At the r²SCAN+rVV10 level, Au on Zn's site in ZnTe [F-43m] shows a Bader charge of the Au atom (defect charge 0) of -0.26 e and a Bader charge of the Au atom (defect charge -1) of -0.30 e.